DFT-r2SCAN run on orthorhombic Y2CuS (Cmcm, #63) finished: K0 = 85 GPa